compound; symmetry; case; theory; remark; Drude plasma energy (in the basal plane) [eV]
hR3-CaSi2; -; under an applied pressure of 4 GPa; optB88-vdW; doubtful; 1.949
Zr2Mo2CN; I-4m2; -; GGA-PBEsol; doubtful; 3.337
MoTi2N3; I4/mmm; on the lattice of ZrTi2N3; GGA-PBEsol; doubtful; 7.253
B32 LiAl; -; -1.5% uniaxial strain parallel to [111]; GGA-PBEsol; doubtful; 3.179